[HSE06 hybrid DFT] substitutional Br on the S site in freestanding 1T-ZrS₂ monolayer: q at EF = E_VBM + Eg/2 = 1 e, upper limit of the stable charge-state range = 1 e, lowest stable charge state = 0.00 e
[HSE06 hybrid DFT] substitutional Pd on the Pt site in freestanding 1T-PtSe₂ monolayer: q at EF = E_VBM + Eg/2 = 0.00 e, upper limit of the stable charge-state range = 0.00 e, lowest stable charge state = -1 e
[dielectric-dependent range-separated hybrid r2SCAN] Ga_BV_N centre in freestanding single-layer hexagonal BN: q at EF = E_VBM + Eg/2 = 0.00 e, upper limit of the stable charge-state range = 1 e, lowest stable charge state = -1 e
[dielectric-dependent range-separated hybrid r2SCAN] 1T-ZrSe₂ (monolayer, free-standing), defect: Se adatom: q at EF = E_VBM + Eg/2 = 0.00 e, upper limit of the stable charge-state range = 2 e, lowest stable charge state = -2 e